Computed values

| Compound | Space group | System | Theory | Remark | Result |
|---|---|---|---|---|---|
| Ni(CH3NC(CH3)NCH2)(Me-amd) adsorbed on Ni/Si-terminated NiSi(010) (axes b < a < c) | - | Me-amd: N,N'-dimethylacetamidinate | r2SCAN+rVV10//rev-vdW-DF2 | the same calculation in rev-vdW-DF2 missed its lab check; the surface itself rearranges | energy of formation from Ni(s), CH4(g), NH3(g) and H2(g) 6.34 eV |
| SiHI bound to the Si-terminated (210) face of HfSi (unit cell with b < c < a) | - | - | rev-vdW-DF2 | this method missed its lab check | reaction energy to form it from the gases SiH4, HI and H2 -2.05 eV |
| an Al vacancy near the interface of pseudomorphic Al0.25Ga0.75N on GaN(0001) | - | 6.1 Å into the Al0.25Ga0.75N from interface 2, the N face, (000-1), of GaN against Al0.25Ga0.75N, at a site bonded to 4 N, Fermi level at the VBM of GaN, against fcc Al | r2SCAN | one site in one model; the defect moves or rebonds away from this site; not checked against measurements | ΔHf (q = +4) 9.63 eV; ΔHf (q = +3) 9.10 eV; ΔHf (q = +2) 9.46 eV |
| oxygen interstitial (O_i) in the vicinity of the monolayer MoS2/a-Al2O3 interface | - | 2.1 Å into the amorphous Al2O3 from interface 1, bonded to 1 Al + 1 O at charge +2, bonded to 2 Al + 1 H at charge -2, Fermi level at the VBM of monolayer MoS2, against O2 molecules | HISS | one site in one model; the defect moves or rebonds away from this site; not checked against measurements | ΔHf (q = -1) 3.27 eV; ΔHf (q = -2) 3.87 eV |
| H_i in a-Al-Sn-Zn-O (Al:Sn:Zn = 1:2:4) | - | O of the OH group coordinated to 2 Sn + 1 Zn, avg. of 3 sites, εF at CBM, vs. 1/2 H2 | HSE06 | a learned potential made the glass; not checked against measurements | charged-state formation energy (q = +1) -0.40 eV |
| N vacancy near the interface of Si3N4 on the polar faces of GaN | - | interface 2, GaN (000-1) (N face)/amorphous Si3N4, d = 2.2 Å into the Si3N4, site bonded to 3 Si atoms, Fermi level at the VBM of GaN, against N2 molecules | HISS | one site in one model; its rebonding leaves an atom further out short of a bond; not converged with the cell's size; not checked against measurements | ΔHf (q = +2) -3.04 eV |
| Mo vacancy (V_Mo) close to the interface between amorphous HfO2 and the underlying monolayer MoS2 | - | 3.1 Å into the monolayer MoS2 from interface 2, at a site bonded to 6 S, Fermi level at the VBM of monolayer MoS2, against bcc Mo | r2SCAN+rVV10 | one site in one model; not converged with the cell's size; a broken-symmetry spin state; not checked against measurements | ΔHf (q = +4) 5.57 eV; ΔHf (q = +3) 5.67 eV; ΔHf (q = +2) 6.00 eV |
| O vacancy near the interface of Al2O3/SiO2 on Si(001) | - | 1.4 Å into the amorphous SiO2 from interface 4, the lower (001) face of Si against SiO2, at a site bonded to 2 Si, Fermi level at the VBM of Si, against O2 molecules | r2SCAN | one site in one model; includes a wider rearrangement of the stack; not checked against measurements | ΔHf (q = +2) 6.85 eV |
| CH2C(CH)CH2 on Al-terminated NiAl(100) | - | - | r2SCAN+rVV10//rev-vdW-DF2 | the same calculation in rev-vdW-DF2 missed its lab check | formation energy relative to CH4(g) and H2(g) 2.42 eV |
| an O vacancy near the interface of nitrided SiO2 on 4H-SiC(11-20) | - | 2.6 Å into the amorphous SiO2 from interface 1, at a site bonded to 2 Si, Fermi level at the VBM of 4H-SiC, against O2 molecules | r2SCAN | one site in one model; not checked against measurements | ΔHf (q = 0) 5.42 eV |
| Al(CH3) adsorbate on the RhAl(110) slab with mixed Al–Rh termination and a pre-existing P adlayer of 5.9 atoms/nm² | - | simulation cell of 1.01 nm² in the surface plane | rev-vdW-DF2 | this method missed its lab check on clean surfaces; the surface itself rearranges | energy of formation from Al(s), CH4(g) and H2(g) -0.97 eV; adsorption energy penalty vs. the clean surface (positive = weaker binding) -0.01 eV |
| amorphous Ga-Zn-O (Ga:Zn = 1:1) containing one interstitial O2 molecule | - | EF at the conduction band minimum, O2 gas reservoir, average for sites adjoining voids | HSE06 (relaxed in HSE06) | a learned potential made the glass; not checked against measurements, and a related check on crystals missed; without dispersion | charged-state formation energy (q = 0) 0.97 eV; charged-state formation energy (q = -1) -0.03 eV; charged-state formation energy (q = -2) -0.97 eV |
| N(CH3)2 adsorbed on Al-terminated γ-TiAl(110) precovered with 17.5 Al per nm² | - | simulation cell of 1.37 nm² in the surface plane | r2SCAN+rVV10//rev-vdW-DF2 | the same calculation in rev-vdW-DF2 missed its lab check on clean surfaces; the slab's lower magnetic state isn't used | reaction energy to form it from the gases CH4, NH3 and H2 0.61 eV; adsorption energy penalty vs. the clean surface (positive = weaker binding) -0.54 eV |
| interstitial H near the interface of amorphous La2O3 on amorphous SiO2 | - | 5.5 Å into the amorphous La2O3 from interface 1, bonded to 1 La + 1 O at charge +2, bonded to 4 La at charge -1, Fermi level at the VBM of amorphous La2O3, against H2 molecules | HISS | one site in one model; not checked against measurements | ΔHf (q = +2) -4.51 eV |
| CHOH on Ru(0001) with 1.3 chd nm⁻² preadsorbed | - | 1.59 nm² cell, chd: 1,3-cyclohexadiene | r2SCAN+rVV10//rev-vdW-DF2 | the same calculation in rev-vdW-DF2 missed its lab check on clean surfaces; an adsorbed state may be short-lived; the search may have missed a lower arrangement of the layer | reaction energy to form it from the gases CH4, H2O and H2 1.20 eV |
| H_i point defect near the interface of a-Y2O3 on a-SiO2 | - | depth of 2.0 Å in amorphous SiO2 from interface 1, 1 O neighbor(s) in charge state +1, 1 Si neighbor(s) in charge state -1, EF = E_VBM of a-Y2O3, referenced to molecular H2 | HISS | one site in one model; not checked against measurements | ΔHf (q = +1) -3.59 eV |
| V_O+H complex in a-InLaO with In:La = 5:1 | - | mean over sites, EF = E_CBM, vs. ½O2 and ½H2 | DD-PBE0 | a learned potential made the glass; not checked against measurements | charged-state formation energy (q = +1) 3.27 eV |
| cubic NiSi2 (nickel disilicide) | Fm-3m | neutral Ni vacancy, Δμi ≤ 0 and vacancy E_f ≥ 0 as the only bounds on the rich limits, no limits from other compounds | RPBE on r2SCAN geometries | not checked against measurements | E_f (Ni-rich) 2.22 eV; E_f (Si-rich) 1.28 eV |
| SiH3SiH2 adsorbed on Si-terminated TaSi2(10-12) precovered with 11.8 Si per nm² | - | 1.53 nm² cell | rev-vdW-DF2 | this method missed its lab check on clean surfaces | formation energy relative to SiH4(g) and H2(g) -0.96 eV |
| O vacancy close to the o-HfO2(100)/a-SiO2 heterointerface | - | 4.4 Å into the amorphous SiO2 from interface 1, at a site bonded to 2 Si, Fermi level at the VBM of orthorhombic HfO2, against O2 molecules | HSE06 | one site in one model; not converged with the cell's size; not checked against measurements | ΔHf (q = +2) -2.52 eV |
| In vacancy near the Al2O3/As-terminated In0.5Ga0.5As(001) interface | - | 8.4 Å into the In0.5Ga0.5As from interface 2, the lower As-terminated (001) face of In0.5Ga0.5As against Al2O3, at a site bonded to 4 As, Fermi level at the VBM of In0.5Ga0.5As, against tetragonal In | HISS | one site in one model; the defect moves or rebonds away from this site; a hybrid's energy for a metal is a doubtful reference; not checked against measurements | ΔHf (q = +3) 2.80 eV; ΔHf (q = +2) 3.26 eV; ΔHf (q = 0) 4.27 eV |
| CuH on η2-CuAl(001), Al/Cu termination, axes chosen so that b < c < a | - | - | r2SCAN+rVV10//rev-vdW-DF2 | the same calculation in rev-vdW-DF2 missed its lab check | ΔEf vs. Cu(s) and H2(g) -0.10 eV |
| Al(CH3CH(CH2)CH3)3F on Al/Ru-terminated RuAl(110) | - | - | r2SCAN+rVV10//rev-vdW-DF2 | the same calculation in rev-vdW-DF2 missed its lab check; the slab's lower magnetic state isn't used | energy of formation from Al(s), CH4(g), HF(g) and H2(g) 5.08 eV |
| SiCl2N(C(CH3)(NCH3))(CH3) adsorbed on the mixed Co/Si-terminated CoSi2(110) surface | - | - | rev-vdW-DF2 | this method missed its lab check | E_f vs. CH4(g), NH3(g), SiH4(g), HCl(g) and H2(g) 0.29 eV |